crystal	space group	method	theoretical band gap [eV]
tetragonal Rb₂TeCl₄	I4/mmm	evGW0	4.9